Simulation summary

r2SCAN+rVV10 run on SrThSb (I4/mmm), face: (0 0 1) finished: share of the equilibrium shape on {001} = 43 %
DFT (r2SCAN) run on U2RhC2 (I4/mmm) finished: share of the equilibrium shape on {001} = 13 %